Calculated properties

According to LC-ωPBE-D3(BJ)/SMD//B3LYP-D4, H3PO4-assisted hydrolysis of the Si–N bond in the silicon nitride cluster model Si(NH2)3-NH2 in aqueous solution (plus 3 explicit H2O, etchant conc. 1 M, proceeding associatively) (remark: this method missed its lab check) has a G_rel of the 4th intermediate (adduct, 25 °C, separated reactants as reference) of -83.5 kJ/mol.

According to LC-ωPBE-D3(BJ)/SMD//B3LYP-D4, the aqueous cleavage of the Si-O bond of SiF3-OSi(OH)3 (a cluster model of SiO2) by F⁻ (4 further explicit waters, etchant at 1 mol/L, associative path) (remark: this method missed its lab check) has a G_rel of the 4th intermediate (adduct, 25 °C, separated reactants as reference) of -14.6 kJ/mol, a Gibbs energy change from the separated reactants to the fifth transition state (Si–O bond rupture) at 25 °C of -7.6 kJ/mol and a ΔG_PC relative to isolated reactants (T = 25 °C) of -33.5 kJ/mol.